Computed values

adsorbed BHOC(CH3)(CHC(CH3)(O)) on Ir(211) by rev-vdW-DF2 => shortest bond from adsorbate B to surface Ir 2.07 Å, shortest bond from adsorbate C to surface Ir 2.12 Å, shortest bond from adsorbate O to surface Ir 2.08 Å, B-H bond length within the adsorbate 1.21 Å, B-O bond length within the adsorbate 1.37 Å, longest O-C bond length within the adsorbate 1.41 Å